First-principles data

Compound, Space group, Case, Theory, Remark, Result
trigonal TaSi₄C₅, "P3m1, #156", "neutral Si interstitial, pure-element reservoirs, 40-atom supercell", PBE, -, formation energy 2.80 eV
orthorhombic NbScSi₂, "Pmn2₁, #31", -, PBE, -, lowest Γ-point phonon frequency excluding acoustic modes (imaginary reported as negative) 151.2 cm-1
hexagonal Mo₃WTe₈, "P-6m2, #187", "neutral Mo-site vacancy (site 2 of 2), 36-atom supercell", rev-vdW-DF2, doubtful, total spin moment m_s of the cell 0.485 Bohr magnetons; largest local magnetic moment (spin contribution) 0.107 Bohr magnetons
monoclinic Pt₂Sn₂S₇Se, "Cm, #8", "two-dimensional (2D) nanosheet, 1L nanosheet", HSE06@PBE, doubtful, valence band maximum below the vacuum level 6.88 eV
monoclinic Al₃Ga₂InAs₂P₄, "Cm, #8", -, PET-OMat-S (machine-learned potential), -, "modulus of rigidity (Hill average) 40.85 GPa; Hill-averaged Young's modulus 102.6 GPa; highest Γ-point phonon frequency of the simulation cell 408.8 cm-1; E_mix (ref. InGa₂Al₃As₆ and InGa₂Al₃P₆, both Cm) 2.121 meV/atom"
hexagonal WVSi, "P-62m, #189", -, LAK, -, average DOS within approximately ±0.4 eV of the Fermi level 0.481 states/eV per atom
rhombohedral Ti₃YO₆, "R3, #146", -, optB88-vdW, "doubtful: the run may have ended in a false, metastable or unconverged electronic or spin state", magnetic moment per atom 0.23 μB/atom
B20 RhGe, P213, "(001) surface, 4.9 Å film", PBEsol, doubtful, average DOS within approximately ±0.2 eV of the Fermi level 0.384 states/eV per atom
cubic Si₄GeC₃, "P-43m, #215", "neutral Ge-site vacancy, 32-atom supercell", r2SCAN, -, average outward displacement of the defect's nearest neighbors -0.085 Å; maximum atomic displacement in the host lattice 0.085 Å
orthorhombic ScYLa₂O₆, "Amm2, #38", "neutral Sc interstitial, 30-atom supercell", PBE, doubtful, total spin moment m_s of the cell 1 Bohr magnetons
GdSb, -, "(001) film, about 9 Å thick, with Y for the outermost Gd", LDA, -, largest local magnetic moment (spin contribution) 6.778 Bohr magnetons
FePTe3, C2/m, "sheet, 1 layer", rev-vdW-DF2, -, EA 4.88 eV